Compound & Symmetry & System & Method & Remark & Result \\
\hline
substrate-free ZrO$_{2}$ film with a thickness of 12 cation layers, cut parallel to the (010) plane of the polar Pca21 crystal & - & polar axis [001], no adsorbates & one-shot HSE06 on r2SCAN+rVV10 orbitals and geometries & not checked against measurements; the k-mesh can miss a band edge & IP (average of both sides) 8.12 eV; E$_{vac}$ − E$_{CBM}$ averaged over both faces 2.85 eV; calculated electronic band gap (counting any surface states) 5.3 eV \\
ZnO & - & vacancy on the Zn sublattice, charge +1, spin 3/2, about C3v symmetry, nucleus: Zn with 4 O at 1.96 to 1.98 Å, 3.58 Å from the atom with the most spin, mean of 3 alike & HSE06 & the isotropic part lacks core polarization & ⁶⁷Zn principal hyperfine coupling constant (smallest in magnitude) -0.54 MHz; ⁶⁷Zn HFC tensor eigenvalue of intermediate magnitude -0.64 MHz; ⁶⁷Zn principal hyperfine coupling constant (largest in magnitude) -0.71 MHz \\
amorphous Si$_{3}$N$_{4}$ with 4.3×10¹⁴ cm⁻² NH$_{2}$ and 4.3×10¹⁴ cm⁻² NH & - & reaction N-H* + RuCp2 → N-Ru(C5H5)* + CpH (RuCp2 = bis(cyclopentadienyl)ruthenium) at a full inhibitor layer of acetylacetone (enol) (bound by Hacac + NH2* → C5H7O2* + NH3; 3.4 per nm²), less one molecule per cell,, 1.16 nm² periodic slab, gas held at 10 Pa & transition-state theory on ωB97M-V//r2SCAN+rVV10 & not checked against measurements; its edge-sharing tetrahedra may be unusually reactive; one patch of a glass that a learned potential made; the slab has a lower form; with estimated vibrations & log10(r$_{net}$ / s⁻¹) per site at 150 °C, competing reactions neglected -38.4; log10(r$_{net}$ / s⁻¹) per site at 250 °C, competing reactions neglected -31.2; log10(r$_{net}$ / s⁻¹) per site at 350 °C, competing reactions neglected -26.3 \\
methylated amorphous SiO$_{2}$ with 2.8 × 10¹⁴ Si-CH$_{3}$/cm² and 1.4 × 10¹⁴ OH/cm² (SiOCH model) & - & BCl3 adsorbed, 1.45 nm² supercell & ωB97M-V//r2SCAN+rVV10 & not checked against measurements; one patch of a glass that a learned potential made; the slab may have a lower form & molecular ΔE$_{ads}$ (negative for binding) -0.54 eV \\
gas-phase reaction Te(NCO)2 → Te(NCO) + NCO & - & - & r2SCAN-D4//PBE0-D3(BJ) & not checked against measurements & bond dissociation energy at 298 K (as an enthalpy) 235.2 kJ/mol \\
Si & - & substitutional Ge complexed with substitutional N, charge 0, spin 1/2, about C3v symmetry, nucleus: Si with 3 Si at 2.34 to 2.35 Å and 1 Ge at 2.37 Å, 2.37 Å from the atom with the most spin, mean of 3 alike & PBEsol on HSE06 geometries & sensitive to the k-mesh; the isotropic part lacks core polarization & isotropic hyperfine interaction with the ²⁹Si nucleus 4.17 MHz; ²⁹Si anisotropic hyperfine parameter b (with A∥ = a + 2b) -2.37 MHz \\
bare NiAl(110) & - & Ge atom (in Cl3Ge; bonded to 3 Cl, and to Ni of the surface) of reacted GeCl4 (split into Cl3Ge (on Al and Ni) and Cl (on Al and Ni)), coverage 1.08 per nm² & r2SCAN+rVV10 & other products may be lower & d$_{min}$(Ge–Cl) 2.16 Å; maximum bond distance r$_{max}$(Ge–Cl) 2.31 Å; d(Ge–Ni_surf) 2.22 Å; vertical distance above the highest heavy atom of the adsorbate-free surface 2.1 Å \\
4H-SiC & P6$_{3}$mc & Mo atom occupying a Si lattice site, Si_k site, net magnetic moment 1 μB when the charge is +1 and 2 μB when it is 0 & HISS & such barriers missed their lab check, and real ones can be far lower & Marcus barrier for hole capture in charge state 0 0.58 eV \\
zinc blende Al0.67Sc0.33N with Lu on 4.17% of the cation sites & - & stress-free, one quasi-random Al30Sc16Lu2N48 cell & r2SCAN+rVV10 & not checked against measurements & E − E$_{wz}$ 121.1 meV per formula unit \\
N DB with two Si back bonds near the Si$_{3}$N$_{4}$/GaN interfaces on the polar faces & - & 2.4 Å into the amorphous Si3N4 from interface 2, the N face, (000-1), of GaN against Si3N4, total charge 0, reaction: N• + H2 → N-H + H & HISS & one path at one site in one model; the released atom ends up bonded, not free; not checked against measurements & activation energy of the forward reaction 1.04 eV \\
freestanding (-101)-oriented monoclinic HfO$_{2}$ (P21/c) thin film with a thickness of 8 cation layers & - & H$_{2}$O uptake: 2 per 35 Å² per face & r2SCAN+rVV10 & not checked against measurements & total energy referenced to the bulk monoclinic (P21/c) crystal and isolated H$_{2}$O molecules at T = 0 K 65.3 meV per cation \\
reaction WO(OH)Cl$_{2}$* + H* → WOCl$_{2}$* + H$_{2}$O* on Si-terminated tetragonal WSi$_{2}$(112) & - & - & r2SCAN+rVV10//rev-vdW-DF2 & the same calculation in rev-vdW-DF2 missed its lab check; the surface itself rearranges; the saddle is only one stage's, and another may be higher; DFT didn't follow the whole path & barrier height from the separately adsorbed reactants 2.46 eV \\
low-density amorphous InGaZnO$_{4}$ (4.75 g/cm³) & - & In atom (neighbours O at 2.08, 2.09 and 2.16 Å; nearest metal Ga at 3.32 Å; 2.11 Å from the defect) with the most spin in its sphere at an O vacancy (charge +1; the missing O was bonded to 2 In and 1 Zn; nearest metals In at 2.1 Å, Zn at 2.5 Å, In at 2.5 Å, Ga at 3.1 Å and Ga at 3.6 Å) & r2SCAN & a learned potential made the glass; this form is never the stable one in HSE06 & s-projected atomic spin population (PAW sphere) 0.164 electrons; on-site p spin magnetisation within the PAW radius 0.090 electrons; d spin density integrated over the atom's PAW sphere 0.000 electrons \\
EtSH adsorbed on W(110), with half a layer of O in threefold hollows (2×1) & - & molecular adsorption, coverage 0.88 nm⁻² & r2SCAN+rVV10 & at best metastable, as a reacted form is lower in r2SCAN+rVV10 & deformation energy of the substrate 0.21 eV; adsorbate contribution to the deformation energy 0.04 eV; interaction energy of the strained adsorbate and surface in the distortion/interaction analysis -1.51 eV; nonlocal dispersion component of E$_{ads}$ -0.42 eV \\
gaseous RhH(C2H4)CpI & - & - & ωB97X-D3(BJ) & - & dipole moment 5.56 D \\
Mo(110) slab with a p(2×1) array of O adatoms in threefold-coordinated hollows (½ monolayer) & - & F atom (bonded to Si; F-Si 1.57 Å; one of 2 alike) of intact adsorbed SiF4, adsorbed at an areal density of 0.89/nm² & PBEsol ΔSCF on r2SCAN+rVV10 geometries & its lab check passed, but had no case like this; partly dissociated, with a bond stretched by over 18%; at best metastable, as a reacted form is lower & F 1s core-level binding energy (CLBE, Fermi-level reference, aligned to one measured peak) 686.11 eV \\
the gas-phase dissociative ionization e⁻ + GaH3(PH3) → GaH2(PH3)⁺ + H + 2 e⁻ & - & - & r2SCAN-D4//ωB97X-D3(BJ) & not checked against measurements & thermochemical threshold E$_{th}$(0 K) 9.37 eV \\
polar orthorhombic (Pca21) Hf0.5Zr0.5O2 with Al on 6.25% of the cation sites and compensating vacancies on 1.56% of the O sites & - & clamped to the polar phase's (111) plane at +3% biaxial strain, in its own lowest orientation, one quasi-random Hf15Zr15Al2O63 cell & PBEsol & not checked against measurements; the best-oriented polar phase is strongly distorted & min(a$_{pc}$, b$_{pc}$, c$_{pc}$) 5.075 Å; intermediate pseudocubic lattice parameter 5.116 Å; long-axis lattice parameter of the pseudocubic cell 5.234 Å \\
clean (0001) surface of ruthenium & - & reaction Ru(chd)(CO)3 → Ru(chd)(CO)2* + CO* (Ru(chd)(CO)3 = tricarbonyl(1,3-cyclohexadiene)ruthenium) at a full inhibitor layer of pyridine (bound by pyridine → pyridine*; 2.5 per nm²), less one molecule per cell,, 1.57 nm² supercell & r2SCAN+rVV10 & not checked against measurements; other bonds change too & energy of the adsorbed products relative to the separated reactants -4.52 eV \\
cleavage of chain-like *C6 into 2 *CCC on the (211) facet of Rh & - & chain-C6: a chain of bare carbon atoms & harmonic transition-state theory on r2SCAN+rVV10//rev-vdW-DF2 & the same calculation in rev-vdW-DF2 missed its lab check on barriers; the slab's lower magnetic state isn't used & log10(k$_{1}$/s⁻¹), forward step, T = 200 °C -0.7; log10(k$_{1}$/s⁻¹), forward step, T = 300 °C 1.8; log10(k$_{1}$/s⁻¹), forward step, T = 400 °C 3.6; log₁₀(k_−1/s⁻¹), reverse step, per site with θ = 1 for each reacting adsorbate, T = 300 °C -0.1 \\
CH$_{3}$CH adspecies on the Si termination of NiSi$_{2}$(111) & - & - & RPBE//rev-vdW-DF2 & the same calculation in rev-vdW-DF2 missed its lab check & ΔE$_{form}$ (ref. CH$_{4}$(g) and H$_{2}$(g)) 2.36 eV \\
TiSi(210) surface reaction TiI4* → TiI3* + I* (Si-terminated slab, cell edges b < c < a) & - & - & harmonic transition-state theory on RPBE//rev-vdW-DF2 & - & log10(k$_{1}$/s⁻¹), forward step, T = 200 °C 12.3; log10(k$_{1}$/s⁻¹), forward step, T = 300 °C 12.3; log10(k$_{1}$/s⁻¹), forward step, T = 400 °C 12.3; log₁₀(k_−1/s⁻¹), reverse step, per site with θ = 1 for each reacting adsorbate, T = 300 °C 9.0; log10 γ at 300 °C, γ = reaction probability per gas-surface collision 0.0 \\
InP & - & Au atom occupying an In lattice site, M$_{tot}$ = 3 μ_B at q = +1, M$_{tot}$ = 2 μ_B at q = 0 & DD-r2SCAN & the spin is unsure; such values missed their lab check & 0 K emission peak width (FWHM) for capture of a CBM electron by the +1 charge state 0.12 eV \\
reaction hfac* + O* → CF3C(O)CC(CF3)O* + OH* on Ir(111) & - & hfac: hexafluoroacetylacetonate & RPBE//rev-vdW-DF2 & not checked against measurements & reaction energy for separately adsorbed reactants and products -0.24 eV \\
gas-phase dissociation FeCpMe(CO) → FeCpMe + CO & - & - & r2SCAN-D4//ωB97X-D3(BJ) & not checked against measurements; a structure keeps a stray imaginary mode & 0 K bond dissociation energy 1.44 eV \\
an isolated pair of neutral La and Bi atoms & - & lowest electronic state found & scalar-relativistic r2SCAN & - & gap from the lowest to the next electron configuration found with the atoms 0.4 Å apart 0.28 eV; gap from the lowest to the next electron configuration found with the atoms 0.45 Å apart 0.44 eV; gap from the lowest to the next electron configuration found with the atoms 0.5 Å apart 0.32 eV; gap from the lowest to the next electron configuration found with the atoms 0.6 Å apart 0.76 eV; gap from the lowest to the next electron configuration found with the atoms 0.7 Å apart 0.47 eV; gap from the lowest to the next electron configuration found with the atoms 0.8 Å apart 0.23 eV \\
dissociative electron attachment to gas-phase NHCl yielding H⁻ and NCl & - & - & CCSD(T)//ωB97X-D3(BJ) & not checked against measurements & thermochemical threshold E$_{th}$(0 K) 2.57 eV \\
the gas-phase reaction ZrCl3(NEt2) → ZrCl3(NHEt) + C2H4 & - & - & transition-state theory on ωB97M(2)//PBE0-D3(BJ) & not checked against measurements & log10 k∞ (s⁻¹) at 200 °C -20.4; log10 k∞ (s⁻¹) at 300 °C -14.4; log10 k∞ (s⁻¹) at 400 °C -10.1 \\
HfZrO$_{4}$ & Pc & Mg atom occupying a Hf lattice site complexed with a H interstitial, polar o-phase, Hf/Zr on alternating (001) planes, q = -1, defect point group C1 & HSE06 at r2SCAN's lattice & - & hydrogen–oxygen bond distance in the defect center 0.966 Å; H···O distance from the defect H atom to the nearest acceptor it points toward 2.067 Å \\
aqueous cleavage of the Si-O bond of Si(C(CH3)3)(OH)2-OSiH3 (a cluster model of a low-k film or a silane's monolayer) by OH⁻ & - & plus 3 explicit H2O, etchant conc. 1 M, proceeding associatively & ωB97M-V/SMD//B3LYP-D4 & this method missed its lab check & reactant-complex free energy at 25 °C, referenced to the free reactants -13.3 kJ/mol; relative Gibbs energy of TS1 (Si-O formation, 25 °C, separated reactants taken as zero) 60.9 kJ/mol; relative Gibbs energy of the intermediate adduct (25 °C, separated reactants taken as zero) 38.1 kJ/mol; Gibbs energy of the Si–O cleavage transition state (TS2) at 25 °C measured from the reactants at infinite separation 50.2 kJ/mol; ΔG of the product complex vs. separated reactants (25 °C) -7.7 kJ/mol \\
amorphous WO$_{3}$ with 4.1 OH/nm² (model of the native oxide on W) & - & bis(2,4-dimethylpentadienyl)ruthenium adsorbed, 1.46 nm² periodic slab, gas held at 10 Pa & transition-state theory on r2SCAN+rVV10 & not checked against measurements; one patch of a glass that a learned potential made & lg θ$_{eq}$ for molecular adsorption at 250 °C, with no reactions considered -3.5 \\
e + CoCl$_{2}$(OH) → OH + CoCl$_{2}$+ + 2e (dissociative ionization, gas phase) & - & - & CCSD(T)//ωB97X-D3(BJ) & not checked against measurements & thermochemical threshold E$_{th}$(0 K) 12.64 eV \\